First-principles data

Within DFT-r2SCAN, monoclinic AgBi9Nb4O36W4 (space group Pm) is found to have a calculated band gap of 2.1 eV. Within DFT-r2SCAN, trigonal Ca4O9Ta2 (space group P3c1) is found to have a formation energy from the elements of -3.3 eV per atom. Zn(OH)F (space group Pnma) was studied in DFT-HSE06, where its calculated band gap equals 4.8 eV. Experimentally, Zn(OH)F (Pna21) has an optical gap of 3.25 eV (298 K, indirect transition assumed, UV-Vis Tauc plot). Within DFT-r2SCAN, triclinic Ba2LaO6Re (space group P-1) is found to have a bulk modulus B of 131 GPa. tetragonal Al2GeSb4Zn (space group P-42m) was studied in r2SCAN+rVV10, where its volume equals 29 A^3/atom. tetragonal Ba3Cl2Lu2O5 (space group I4/mmm) was studied in DFT-HSE06, where its calculated direct band gap equals 5.14 eV. The (101) surface of Na2ZnSiO4 (space group Pc) was studied in DFT-r2SCAN, where its surface energy γ equals 0.9 J m⁻². Within DFT-r2SCAN, the (116) surface plane of tetragonal AlCo2Nb (space group I4/mmm) is found to have a surface energy γ of 2.7 J m⁻².